At the r²SCAN level, La4IrIn3 (space group P4/mmm) shows an unscreened plasma frequency of 3.55 eV, an rms electron group velocity at EF of 4.23 ×10⁵ m/s, a resistivity–mean free path product (ρλ) of 18.5 ×10⁻¹⁶ Ω m², a minimum plasma energy ħω_p of 2.39 eV, a max. plasma freq. of 4.01 eV and a ρλ product along the best axis of 14.8 ×10⁻¹⁶ Ω m². According to r2SCAN+rVV10 shifted to the HSE06 gap, monoclinic gallium sesquitelluride (space group P2_1/c) has a theoretical absorption onset relative to the band gap of 0.29 eV, an energy at which direct absorption first reaches 10 per micrometre of 2.30 eV, a direct-transition absorption coefficient α(589 nm) of 5.4 per μm and an ideal solar conversion efficiency of a 0.5 micron thick PV cell without phonon-assisted absorption of 21.6 %. According to r²SCAN, hexagonal BaPt3In2 (space group P6/mmm) has a compression modulus of 111 GPa. According to r2SCAN+U, orthorhombic CsLaCuF6 (space group Imma) has an E_form of -3.26 eV per atom. At the r²SCAN level, orthorhombic Ti3Ta2Mn3 (space group Immm) shows a mean atoms-in-molecules (AIM) charge on Ti of 1.05 e, a mean atoms-in-molecules (AIM) charge on Ta of -0.16 e and a mean atoms-in-molecules (AIM) charge on Mn of -0.94 e. According to r²SCAN, monoclinic Y4Co2Zn3 (space group P2/m) (remark: metallic, and in good metals electrons carry most of the heat) has a K/G of 2.22, a longitudinal acoustic velocity of 4.16 km/s, a shear wave velocity of 2.21 km/s, a mean sound velocity vm of 2.47 km/s, a TD of 268 K and an amorphous limit of the lattice thermal conductivity of 0.63 W m-1 K-1. According to r2SCAN+U, trigonal AgCoScF6 (space group P-31c) has a net magnetic moment μ of 0.33 μ_B/atom. At the r²SCAN level, RhSn4 (space group Ccce) shows a shortest Rh–Sn bond length of 2.75 angstrom. According to r²SCAN, orthorhombic Yb3Sn5 (space group Cmcm) has a hyperbolic spectral bandwidth Δ(ħω) of 0.00 eV and an average interband ε₂ between 800 and 2500 nm of 49. At the r²SCAN level, rhombohedral K2Pu(BO3)2 (space group R-3m) shows a me* in the ab plane of 3.8 m_0 and an effective electron mass in the c direction of 13 m_0. At the r²SCAN level, BaLaRu2Ge2 (space group P4mm) shows a size of the La NMR quadrupolar coupling CQ of 20.9 MHz, a highest pure quadrupole resonance frequency of lanthanum of 4.49 MHz, an EFG tensor eigenvalue Vzz for Ru of 6.01 ×10²¹ V/m², an EFG asymmetry (Ru) of 0.30, a size of the Ru NMR quadrupolar coupling CQ of 66.9 MHz and a highest pure quadrupole resonance frequency of ruthenium of 19.7 MHz. At the r2SCAN + SOC level, orthorhombic Li2ScCl5 (space group Cmcm) shows a magnitude of the valence-band spin splitting of 0.00 meV, a valence-band spin-splitting constant of 0.00 eV Å, a spin splitting of the conduction band of 0.00 meV and a spin-splitting strength α in the conduction band of 0.00 eV Å.